| formula | space group | functional | calculated electronic band gap [eV] |
|---|---|---|---|
| Cl1 Na4 O12 V3 Zn3 | P63 | hybrid DFT (HSE06) | 5.2 |